Computed values

ordered W$_{0.5}$Mo$_{0.5}$O$_3$, 2D form, biaxial strain ε$_∥$ = -2.4%; PBE (remark: doubtful); vacuum work function 7.86 eV
FeBr2, sheet; WC; vacuum work function 5.13 eV
ordered Hf$_{0.5}$Ti$_{0.5}$SeTe, 2D form; PBE (remark: doubtful); vacuum work function 4.95 eV
HfWS$_3$Se, 2D form, at the lattice parameters of WMoS$_3$Se; PBEsol (remark: doubtful); vacuum work function 5.89 eV